Calculated properties

With rev-vdW-DF2//r2SCAN+rVV10, we obtain for the reaction SnCl4 → SnCl3* + Cl* on H-capped silicon (100)-(2×1) surface, one H on each atom of the dimers (1.18 nm² cell) (remark: r2SCAN+rVV10 missed its lab check on barriers) an activation energy from the adsorbed state of 1.51 eV and an E$_{TS}$ relative to the separated reactants of 1.15 eV.
With HSE06-D3(BJ)//r2SCAN+rVV10, we obtain for the etch step (*O)3Zr(OH) + HCl(g) → (*O)3ZrCl + H2O(g) (HCl replacing OH; Zr in place of the reacting Si atom) on (101) surface of α-cristobalite SiO$_2$ with a single-silanol density of 4.9 nm⁻² (1.63 nm² cell) (remark: r2SCAN+rVV10 missed its lab check on barriers; a higher saddle may lie on the way; the saddle covers only a later part of the step; the saddle may be that of another motion) an activation barrier with respect to the path's initial configuration of 0.29 eV, a TS energy relative to isolated reactants of -0.96 eV and a largest forward energy span between any two states of the reaction profile, including desorption of 0.78 eV.